First-principles data

CuAu(101)/baddeleyite-type HfO2(001) was studied in r²SCAN+rVV10 with HSE06 band edges, where its electron barrier equals 1.92 eV.